With RPBE//rev-vdW-DF2, we obtain for the bond-scission step SiI₃OCH(CH₂N(CH₃)₂)(CH₃)* -> SiI₂OCH(CH₂N(CH₃)₂)(CH₃)* + I* on Ni/Si-terminated NiSi(010) in the b < a < c axis setting (remark: the surface itself rearranges; it probably has a faster way to split; may include a sideways shift of the top layer, which this method favours) an activation barrier from the adsorbed reactant of 0.73 eV.
With RPBE//rev-vdW-DF2, we obtain for the reaction Si2H6* → 2 SiH3* on Rh(211) precovered with 1.7 hfac per nm² (1.78 nm² cell, hfac: hexafluoroacetylacetonate) (remark: an adsorbed state may be short-lived; only a state on top of the layer, and a chemisorbed one may have been missed; it may split as it lands; the layer has a lower arrangement that the search missed; the layer rearranges into a higher form than its reference, and a lower one may exist; the search may have missed a lower arrangement of the layer; the path may rise further; only an estimate, as no saddle converged; the reactant is unbound in this method, so this means little) an activation barrier from the adsorbed reactant of 0.88 eV.
With r2SCAN+rVV10//rev-vdW-DF2, we obtain for CH₃OH(ad) → CH₃O(ad) + H(ad) on EtCp/Ru(101̄5) (EtCp precoverage 1.8 × 10¹⁴ cm⁻²) (1.69 nm² surface supercell) (remark: the same calculation in rev-vdW-DF2 missed its lab check on clean surfaces' barriers) an activation barrier from the adsorbed reactant of 0.49 eV and a reverse activation barrier from the separately adsorbed products of 1.66 eV.
Calculations on the surface reaction Hf(NH₃)Br_ads → Hf(NH₂)Br_ads + H_ads on HfN(100), Hf/N termination with rev-vdW-DF2 (remark: this method missed its lab check; the barrier may be too low, as DFT didn't follow the whole path) yield an activation barrier from the adsorbed reactant of 0.34 eV.
With RPBE//rev-vdW-DF2, we obtain for the reaction Pt(Cp)* → Pt(cyclo[CCHCHCHCH])* + H* on Pt(111) (remark: the barrier may be too low, as DFT didn't follow the whole path) an activation barrier from the adsorbed reactant of 1.44 eV.
With optB88-vdW//rev-vdW-DF2, we obtain for CNH₂(a) → CNH(a) + H(a) on the Al-terminated (101̄1) face of Ni₂Al₃ (remark: the same calculation in rev-vdW-DF2 missed its lab check) an activation barrier from the adsorbed reactant of 1.68 eV.
Calculations on the reaction Mo((CH3)3CN)2(N(CH3)2)* → Mo((CH3)3CN)(N(CH3)2)* + (CH3)3CN* on Si-terminated Mo5Si3(110) with rev-vdW-DF2 (remark: this method missed its lab check) yield an activation barrier from the adsorbed reactant of 0.16 eV.
Calculations on the reaction Al(N(CH3)2)2(Cp)* → Al(N(CH3)2)2* + (Cp)* on Al/Ru-terminated RuAl(110) with r2SCAN+rVV10//rev-vdW-DF2 (remark: the same calculation in rev-vdW-DF2 missed its lab check; an adsorbate's ring lies on the surface, and has nearly left its metal; the slab's lower magnetic state isn't used) yield an activation barrier from the adsorbed reactant of 0.72 eV.
With RPBE//rev-vdW-DF2, we obtain for the reaction Al(iPr-amd)(CH3)* → Al(iPr-amd)* + CH3* on Al-terminated NiAl(100) (iPr-amd: N,N'-diisopropylacetamidinate) (remark: a much lower path may exist) an activation barrier from the adsorbed reactant of 0.20 eV.
With rev-vdW-DF2, we obtain for NH* → H* + N* on NH-precovered Ir(211) (9.1 NH/nm²) (1.09 nm² surface supercell) (remark: this method missed its lab check on clean surfaces' barriers; the barrier may be too high, as the path starts above the reactants' lowest state; the layer rearranges into a higher form than its reference, and a lower one may exist) an activation barrier from the adsorbed reactant of 1.18 eV and an energy of the transition state less that on the clean surface, both relative to the gas of 1.24 eV.
With rev-vdW-DF2, we obtain for bromine transfer to the surface (SiBr₄* → SiBr₃* + Br*) on Si-terminated Mo₃Si(110) with an initial Si adatom density of 11.8 nm⁻² (1.35 nm² surface supercell) (remark: this method missed its lab check on clean surfaces' barriers; the saddle is mainly another motion than the bond's breaking) an activation barrier from the adsorbed reactant of 0.39 eV and an energy of the transition state relative to the gas-phase reactant of -0.20 eV.
With r2SCAN+rVV10//rev-vdW-DF2, we obtain for the reaction NiCl* → Ni* + Cl* on Si-terminated NiSi₂(111) precovered with 15.6 Ni per nm² (1.15 nm² surface supercell) (remark: the same calculation in rev-vdW-DF2 missed its lab check on clean surfaces' barriers; the saddle has no imaginary mode on a rigid slab) an activation barrier from the adsorbed reactant of 0.81 eV and a reverse activation barrier from the separately adsorbed products of 0.14 eV.
With RPBE//rev-vdW-DF2, we obtain for the surface reaction CHNH* → CH* + NH* on η2 CuAl(001) (Al/Cu termination, b < c < a setting) an activation barrier from the adsorbed reactant of 1.73 eV.
Calculations on the reaction Al(CH3)3Br* → Al(CH3)2Br* + CH3* on Al-terminated D023-ZrAl3(110) with optB88-vdW//rev-vdW-DF2 (remark: the same calculation in rev-vdW-DF2 missed its lab check; further bonds break past the saddle) yield an activation barrier from the adsorbed reactant of 0.34 eV.
Calculations on SiCl₃OC(CH₃)(CHC(CH₃)(O))* → acac* + SiCl₃* on Co/Si-terminated CoSi₂(110) (acac: acetylacetonate) with rev-vdW-DF2 (remark: this method missed its lab check; a lower, chelated state may have been missed; only an estimate, as no saddle converged) yield an activation barrier from the adsorbed reactant of 0.52 eV.
With rev-vdW-DF2, we obtain for Si₃H₈* → SiH₃SiH₂* + SiH₃* on silicon-terminated tetragonal MoSi₂(112) with 1.8 preadsorbed C₆H₆/nm² (1.65 nm² surface supercell) (remark: this method missed its lab check on clean surfaces' barriers; only an estimate, as no saddle converged) an activation barrier from the adsorbed reactant of 0.88 eV and an energy of the transition state relative to the gas-phase reactant of 0.19 eV.
Calculations on the dissociation of adsorbed SiH₃N(CH₃)₂ into adsorbed N(CH₃)₂ and SiH₃ on Si-terminated NbSi₂(101̄2) with 16.3 preadsorbed F atoms per nm² (1.53 nm² surface supercell) with RPBE//rev-vdW-DF2 (remark: the surface itself rearranges; it may split as it lands; the layer has a lower arrangement that the search missed; a structure isn't fully relaxed; the layer rearranges into a higher form than its reference, and a lower one may exist; may include a further rebuilding of the surface; the barrier may be too low, as DFT didn't follow the whole path) yield an activation barrier from the adsorbed reactant of 2.67 eV.
Calculations on TaI* dissociation to Ta* + I* on Al-terminated Al₃Ta(110) at a preadsorbed C density of 9.3 nm⁻² (1.4 nm² surface supercell) with r2SCAN+rVV10//rev-vdW-DF2 (remark: the same calculation in rev-vdW-DF2 missed its lab check on clean surfaces' barriers; the surface itself rearranges; the layer rearranges into a lower form than its reference; the layer has a lower arrangement that the search missed; counts from the reactant's rearranged layer; the search may have missed a lower arrangement of the layer; may include a further rebuilding of the surface) yield an activation barrier from the adsorbed reactant of 0.60 eV.
With optB88-vdW//rev-vdW-DF2, we obtain for the bond-breaking step MoO₂Cl₂* → MoO₂Cl* + chlorine adatom on molybdenum (321) with a preadsorbed CO density of 7.2 nm⁻² (1.11 nm² surface supercell) (remark: the same calculation in rev-vdW-DF2 missed its lab check on clean surfaces' barriers; the layer rearranges into a higher form than its reference, and a lower one may exist; it may split as it lands; the barrier may be too high, as the path starts above the reactants' lowest state; the surface itself rearranges) an activation barrier from the adsorbed reactant of 0.73 eV.
Calculations on SiBr₂Cl* → SiBrCl* + Br* on the Sc/Si-terminated ScSi(010) surface (lattice constants c < a < b) with rev-vdW-DF2 (remark: this method missed its lab check; the saddle has no imaginary mode on a rigid slab; the barrier may be too low, as DFT didn't follow the whole path) yield an activation barrier from the adsorbed reactant of 0.01 eV.
Calculations on CH₃CH(CH₂)CH₃* dissociation to CH₃C(CH₂)CH₃* + H* over N-precovered (8.2 nm⁻²), Al-terminated θ-CuAl₂(001) (1.46 nm² surface supercell) with RPBE//rev-vdW-DF2 (remark: the surface itself rearranges; the layer rearranges into a higher form than its reference, and a lower one may exist; the layer has a lower arrangement that the search missed; the search may have missed a lower arrangement of the layer; may include a further rebuilding of the surface) yield an activation barrier from the adsorbed reactant of 1.20 eV.
With rev-vdW-DF2, we obtain for the reaction Ti(CH3)2Cp2* → Ti(CH2)(CH3)Cp2* + H* on Si-terminated C54-TiSi2(111) precovered with 17.6 Ti per nm² (1.82 nm² surface supercell) (remark: this method missed its lab check on clean surfaces' barriers; the program warned about an electronic state; it may split as it lands) an activation barrier from the adsorbed reactant of 0.27 eV.
With rev-vdW-DF2, we obtain for the reaction SiH3CH3* → SiH2CH3* + H* on Si-terminated IrSi(011) (axes b < a < c) precovered with 4.4 PF3 per nm² (1.57 nm² cell) (remark: this method missed its lab check on clean surfaces' barriers) an activation barrier from the adsorbed reactant of 0.18 eV and a reverse activation barrier from the separately adsorbed products of 0.82 eV.
Calculations on TaCl₅* dissociation into TaCl₄* and Cl* on Si-terminated TaSi₂(101̄2) with 17.7 preadsorbed Ta atoms per nm² (1.53 nm² surface supercell) with optB88-vdW//rev-vdW-DF2 (remark: the same calculation in rev-vdW-DF2 missed its lab check on clean surfaces' barriers; the surface itself rearranges; an adsorbed state may be short-lived; it may split as it lands; the layer has a lower arrangement that the search missed) yield an activation barrier from the adsorbed reactant of 0.41 eV.